r2SCAN run on Ta2CoMo6 (C2/m) finished: net magnetic moment μ = 0.3 μ_B/atom
MACE-MPA-0 (machine-learned potential) run on rhombohedral MgCdSSe (R3m, no. 160), ε_[0001] = -0.75%, uniaxial finished: energy difference ΔE with respect to the unstrained lattice = 0.289 meV per atom, uniaxial stress (tension positive) = -0.464 GPa
SevenNet-l3i5 (machine-learned potential) run on tetragonal ZnHg4S2Se3 (I-4m2, no. 119) finished: average volume per atom = 28 Å3/atom
MS0 run on tetragonal bismuth antimonate (BiSbO4) (I41/amd, no. 141), in the BiVO4 lattice finished: hole effective mass (harmonic mean over directions) = 0.682 m0
WC run on orthorhombic Pd5In2 (Cccm, no. 66) finished: density of electronic states g(E) within roughly 0.4 eV on either side of the Fermi level = 0.374 states/eV per atom
HISS run on rhombohedral Rh2CoPtAl4 (R-3m, no. 166), ε_biax = +2% in the (0001) plane finished: calculated electronic band gap = 0.0 eV
MACE-MPA-0 (machine-learned potential) run on tetragonal Pd2AgSn (P4/mmm, no. 123) finished: lowest ω_opt(Γ) (< 0 if imaginary) = 82.58 cm^-1
LDA run on Y3TaSe7 (Cmcm) finished: calculated minimum direct band gap = 0.431 eV